Simulation summary

r2SCAN+rVV10 predicts that a surface W atom (bonded to 10 W, and to Ga of the adsorbate; level with the adsorbate-free surface's top heavy atom) beside intact adsorbed GaMe3 on clean W(110) (surface coverage 0.88 nm⁻²) (remark: at best metastable, as a reacted form is lower) has a shortest bond length W-W of 2.65 Å, a longest bond length W-W of 3.27 Å and a bond length W-Ga (to the adsorbate) of 2.73 Å.

CCSD(T)//ωB97X-D3(BJ) predicts that the process e⁻ + ZrCl3(O2CH) → ZrCl3⁻ + O2CH (DEA, gas phase) (remark: not checked against measurements; a ground state's spin is unsure) has a thermochemical threshold energy at 0 K of 4.00 eV.

rev-vdW-DF2 gives the band of the Ge-Cl stretch of Cl bonded to Ge (one mode per cell) at the reacting site before the step Cl* + H* → HCl(g) (at two top atoms that face each other across a trough (Ge-Cl and Ge-H)) on H/Si(110) (H-capped everywhere but the reacting site) (1.3 nm² per periodic cell) a mean length of the stretching bonds of 2.226 Å.

HSE06 on r2SCAN geometries predicts that a Zn atom (bonded to 4 O at 1.90 to 2.12 Å) in amorphous In-Zn oxide (In:Zn = 1:5) (defect-free, quenched sample 6) (remark: such values missed their lab check; a learned potential made the glass) has a quadrupole coupling C_Q of ⁶⁷Zn of -26.2 MHz.

r2SCAN-D4//ωB97X-D3(BJ) predicts that the gas-phase ligand exchange Sc(Me-amd)Cp2 + BH3 → ScHCp2 + BH2N(C(CH3)(NCH3))(CH3) (Me-amd: N,N'-dimethylacetamidinate) (remark: not checked against measurements) has a transition-state enthalpy at 298 K (relative to the separated reactants, singlet path, step 2 of 2) of 44.2 kJ/mol.

r²SCAN gives O diffusion along the Cu(111)/Si-terminated 3C-SiC(111) coincidence interface (periodic interface cell with 13:9 surface cells, 13.9° between the lattices, SiC strain -1.4% × -1.4%) (remark: this method missed its lab check; an idealized interface) a segregation energy from its most stable site in bulk Cu (negative if bound) of -2.67 eV.

r²SCAN predicts that an O atom (bonded to 3 In and 1 Ga; 3.57 Å from the defect) at an O vacancy holding one H (charge -1; as H on metal; the missing O was bonded to 1 In and 2 Zn; nearest metals Zn at 1.7 Å, Zn at 1.9 Å, In at 2.3 Å, Ga at 3.3 Å and Ga at 3.7 Å) in a-InGaZnO (In:Ga:Zn = 1:2:1) (remark: such values missed their lab check; a learned potential made the glass; metals trap two of the electrons, and in HSE06 such forms are almost never as stable as charge +1) has a quadrupole coupling C_Q of ¹⁷O of 1.85 MHz and a field-gradient asymmetry η of 0.21.

harmonic transition-state theory on RPBE//rev-vdW-DF2 predicts that the reaction IrCp(CO)2* → Ir(CO)2* + (Cp)* on Ir(111) precovered with 3.7 NH per nm² (slab cell with a surface area of 1.61 nm²) (remark: the layer has a lower arrangement that the search missed; the search may have missed a lower arrangement of the layer; may be too fast, as any rise to the separated fragments isn't counted) has a log10 of the reaction probability per collision from the gas (300 °C, if the layer doesn't block it) of -3.9.

DD-RSH-CAM gives an Er-on-Mg substitution in sellaite (magnesium fluoride) (remark: a lower state may be missing; a further charge may be stable; this method missed its lab check) a highest stable charge of 1 e and a lowest stable charge of -1 e.

optB88-vdW//rev-vdW-DF2 gives the elementary step PF2O* + * → PFO* + F* on Rh(100) (remark: not checked against measurements) a reaction energy (each species adsorbed separately) of 0.10 eV.

harmonic transition-state theory on rev-vdW-DF2 predicts that N2H4* → 2 NH2* on F-precovered Mo(321) (10.8 F/nm²) (slab cell with a surface area of 1.11 nm²) (remark: this method missed its lab check on clean surfaces' barriers; any barrier to entering the layer is left out) has a log10 of the reaction probability per collision from the gas (300 °C, if the layer doesn't block it) of 0.0.

HSE06 gives V_Al near the Al0.5Ga0.5N/GaN(0001) interface, with the Al0.5Ga0.5N pseudomorphic (1.6 Å into the Al0.5Ga0.5N from interface 1, the Ga face, (0001), of GaN against Al0.5Ga0.5N, at a site bonded to 4 N, Fermi level at the VBM of GaN, against fcc Al) (remark: one site in one model; the defect moves or rebonds away from this site; includes a wider rearrangement of the stack; a hybrid's energy for a metal is a doubtful reference; not checked against measurements) a formation energy (charge +2) of 8.06 eV.

G0W0@ωB97X-D3(BJ)//ωB97X-D3(BJ) predicts that gaseous SnCl3(NEt2) (name: trichloro(diethylamido)tin) (remark: not checked against measurements) has a binding energy of occupied level 14 (counted from the highest, with levels of like energy grouped) of 17.2 eV, a binding energy of occupied level 15 (counted from the highest, with levels of like energy grouped) of 19.9 eV, a binding energy of occupied level 16 (counted from the highest, with levels of like energy grouped) of 21.1 eV, a binding energy of occupied level 17 (counted from the highest, with levels of like energy grouped) of 23.4 eV, a binding energy of occupied level 18 (counted from the highest, with levels of like energy grouped) of 24.8 eV and a binding energy of occupied level 19 (counted from the highest, with levels of like energy grouped) of 24.9 eV.

HSE06 gives an Y-on-La substitution paired with an Y-on-La substitution in A-lanthanum oxide (charge -1, spin 1/2, about C1 symmetry, nucleus: O with 1 Y at 2.27 Å and 3 La at 2.33 to 2.46 Å, 4.62 Å from the atom with the most spin) (remark: the defect's images may have set the spin's place) a principal ¹⁷O hyperfine value (smallest in size) of 0.79 MHz, a principal ¹⁷O hyperfine value (middle in size) of 0.83 MHz, a principal ¹⁷O hyperfine value (largest in size) of -9.10 MHz and a core-polarization part of the isotropic ¹⁷O hyperfine coupling of 2.30 MHz.

harmonic transition-state theory on RPBE//rev-vdW-DF2 gives Cl elimination from adsorbed RhCl(CO)2 to adsorbed Rh(CO)2 on Si-terminated RhSi(011) (MnP-type, lattice axes b < a < c) carrying 12.6 H/nm² (slab cell with a surface area of 1.58 nm²) (remark: the layer rearranges into a higher form than its reference, and a lower one may exist; may be too fast, as any rise to the separated fragments isn't counted) a log10 of the reaction probability per collision from the gas (300 °C, if the layer doesn't block it) of -2.7.

rev-vdW-DF2 gives N(ads) on the (Ni,Si)-terminated (010) face of NiSi (axes b < a < c, the most weakly bound atom of an adsorbed layer of 5.2 N atoms/nm² (3 per cell), with the others left on the surface, most stable site) a largest displacement of a host atom (in the cell, from all its N atoms together) of 0.37 Å and a strain energy of the host lattice (in the cell, from all its N atoms together) of 0.66 eV.

rev-vdW-DF2 predicts that the reaction Cu(P(CH3)3)(acac)(g) + Al(CH3)3(g) → Cu(s) + Al(acac)(CH3)2(g) + P(CH3)3(g) + CH3(g) (acac: acetylacetonate) (remark: this method missed its lab check, putting depositions too far uphill) has an electronic reaction energy of -0.54 eV, a reaction free energy with each gas at 1 bar (200 °C) of -1.13 eV, a reaction free energy with each gas at 1 bar (300 °C) of -1.23 eV and a reaction free energy with each gas at 1 bar (400 °C) of -1.33 eV.

r2SCAN on HSE06 geometries predicts that interstitial F paired with an Al-on-Zr substitution in monoclinic zirconia in P21/c (charge -1, spin 1/2, about C1 symmetry, nucleus: O with 3 Zr at 2.05 to 2.11 Å, 4.6 Å from the atom with the most spin) (remark: this charge is never the stable one; in a test radical the isotropic part was over 25% off the all-electron value) has an isotropic ¹⁷O hyperfine coupling a of -6.07 MHz and an axial ¹⁷O hyperfine coupling b (A∥ = a + 2b) of -3.83 MHz.

HSE06 predicts that interstitial Au in ordered Ga0.125Al0.875N in Cm (ordered alloy) (remark: this charge state isn't settled) has a distance from the Au atom to its nearest neighbour, N (charge +2) of 1.90 Å.

PBEsol gives the band of the Ru-C stretch of CH bonded to two C and Ru (mixed with the skeletal bend at CH bonded to two C and Ru; the lower in wavenumber of 2 such; 2 modes per cell) at the reacting site after the step RuCp2 → Ru(C5H5)* + C5H5* on clean Ru(0001) (1.0 nm² per periodic cell) (remark: such values missed their lab check in r2SCAN+rVV10; the product may have lower forms) a harmonic wavenumber (intensity-weighted mean) of 312 cm-1.

RPBE gives Au at the coincidence interface of Cu(111) with N-terminated WC-type TaN(0001) (one solute atom per 0.66 nm², matched at 4:3 surface cells, rotated by 30°, TaN strained by -0.6% and -0.6%) (remark: the same calculation in r2SCAN missed its lab check; an idealized interface, with no sites tried inside the TaN; the fracture surfaces are metastable) a Rice-Wang change in the work of separation per solute atom (negative if embrittling) (solute on the Cu fracture surface) of -0.44 eV.

DD-r2SCAN gives Ca on Ga's site next to N on O's site in β-Ga2O3 in C2/m (in its lowest form at each charge) (remark: the supercell may bias an open shell's anisotropy; not checked against measurements) a slope of the formation energy with tensile biaxial strain in the (001) plane (charge +3, Fermi level at the valence band top) of -226 meV/% and a slope of the formation energy with tensile strain under uniaxial stress along [100] (charge +3, Fermi level at the valence band top) of 0 meV/%.

r2SCAN+rVV10 predicts that the etch step (*N)2SiF2 + HCl(g) → (*N)SiClF2 + *NH (HCl breaking the Si-N back bond; once the site has reacted with 1 HF) on amorphous Si3N4 with 4.3 NH2 and 4.3 NH per nm² (at the Si that starts bonded to F at 1.59, F at 1.60, N at 1.71 and N at 1.73 Å, whose 1.71 Å bond breaks, 1.16 nm² cell) (remark: one patch of a glass that a learned potential made; one site of one small amorphous model; the saddle covers only a later part of the step; the saddle may be that of another motion; the surface is metastable, as it has a lower form) has a zero-point correction to the transition-state energy (relative to the separated reactants) of 0.15 eV.

RPBE on r2SCAN geometries gives Ga on Hf's site in HfN in Fm-3m (rich limits set by the pure elements or spontaneous vacancies, ignoring other compounds) (remark: not checked against measurements) a solution energy (Hf-rich, Ga from bulk Ga) of 3.72 eV and a solution energy (N-rich, Ga from bulk Ga) of 2.95 eV.